Calculations on the (100) surface of IrCuZnGa in I-4m2 (9.5 Å film) with DFT-HSE06 (remark: doubtful: it includes the strain energy of another functional's geometry) yield a surface energy γ of 1.50 J/m2. With r2SCAN+rVV10, we obtain for the (10-10) surface of Nb2IrCo3 in P63/mmc (4.1 Å film) a workfunction of 4.11 eV. Calculations on Sc substituting for Ag in delafossite AgInO2 in R-3m (1 in 7) with DFT-HSE06 (remark: doubtful: it includes the strain energy of another functional's geometry) yield a substitutional energy of -2.45 eV. With DFT-r2SCAN, we obtain for the (110) face of MgHfPtPd in F-43m (11.4 Å film) a mean distance to the closest neighbouring atom of 2.719 Å, a vertical distance between the film's topmost and bottommost nuclei of 9.496 Å and a smallest interatomic separation of 2.649 Å. With SCAN+rVV10, we obtain for Se_Al in calcium titanate-type magnesium aluminate (1 in 12) (remark: doubtful: it includes the strain energy of another functional's geometry) a substitutional energy of 10.14 eV. Calculations on neutral Sb_In (site 1 of 3) in In₅GaP₄Sb₂ in C222 (24-atom cell) with DFT-r2SCAN yield a calculated energy gap between occupied and unoccupied states of 0.000 eV. Calculations on a neutral Ir vacancy (site 1 of 3) in Y2Ir4GeSi3 in P-4m2 (30-atom cell, from the pure elements) with r2SCAN+SOC (remark: doubtful: it includes the strain energy of another functional's geometry) yield a formation enthalpy of 2.48 eV. Calculations on Fe_Mn in φ-Mn₃Al₁₀ (1 in 6) with DFT-r2SCAN yield a cell parameter a of 7.493 Å, a c-axis lattice parameter of 7.834 Å, an average distance from the dopant site to its 12 nearest neighbors of 2.613 Å and a relative change in volume per atom of -0.378 %. With DFT-PBEsol, we obtain for Ir₃S₂ in R32 a near-Fermi-level density of states (DOS, window half-width ≈ 0.4 eV) of 0.704 states/eV per atom. With DFT-r2SCAN, we obtain for Co_Pd in TaPd₂ in Immm (1 in 18) a substitutional energy of 1.16 eV. With DFT-PBEsol, we obtain for InSc₃O₆ in Cm an effective mass of electrons of 0.62 mₑ. Calculations on neutral Hᵢ in TiAl₂ in Pmmn (24-atom cell, Al-rich) with DFT-PBEsol yield a formation enthalpy of -0.71 eV. Calculations on Hg substituting for In in Gd3InO6 in Cmc21 (1 in 4) with BEEF-vdW (remark: doubtful: it includes the strain energy of another functional's geometry) yield a substitutional energy of 4.08 eV. Calculations on the (10-10) face of RuIr₃ in P6₃/mmc (9.4 Å film) with SG4 yield a workfunction of 5.41 eV. Calculations on a (001)-oriented slab of Co₂Pt (about 11 Å thick, with Rh for the outermost Co) with DFT-PBEsol (remark: doubtful) yield a near-Fermi-level density of states (DOS, window half-width ≈ 0.2 eV) of 1.410 states/eV per atom and a spin polarization ratio near the Fermi energy of -42.74 %. With DFT-r2SCAN, we obtain for Sc_Nb in VNb₂TaO₈ in P2/m (1 in 4) a cell parameter a of 4.732 Å, a b lattice parameter of 3.086 Å, a c-axis lattice parameter of 9.536 Å, an average distance from the dopant site to its 6 nearest neighbors of 2.107 Å and a relative change in volume per atom of 0.036 %.